Simulation summary

| Crystal | Symmetry | System | Functional | Remark | Result |
|---|---|---|---|---|---|
| Bi1 O3 Y1 | R3c, #161 | yttrium vacancy, in the growth that favours it most | r2SCAN with HSE06 band edges | - | formation energy E_f of the defect with charge -3 for a Fermi level at the top of the valence band 7.61 eV |
| Cd1 N8 Na4 U3 | R-3m, #166 | cadmium vacancy, in equilibrium with the phases into which the crystal would decompose | r2SCAN with HSE06 band edges | further charges may be stable | formation energy E_f of the defect with charge +3 for a Fermi level at the top of the valence band 1.47 eV; formation energy E_f of the defect with charge +2 for a Fermi level at the top of the valence band 2.01 eV; formation energy E_f of the defect with charge +1 for a Fermi level at the top of the valence band 2.59 eV; formation energy E_f of the defect with charge 0 for a Fermi level at the top of the valence band 3.45 eV; formation energy E_f of the defect with charge -2 for a Fermi level at the top of the valence band 4.29 eV |
| Ag1 Co1 F5 | C2/c, #15 | - | r2SCAN+U | - | formation energy per atom -1.79 eV per atom |
| C3 Er2 Mo2 | C2/m, #12 | (31-1) face, Mo-terminated, with Er₂C₃ beneath | r2SCAN | - | work function 3.58 eV |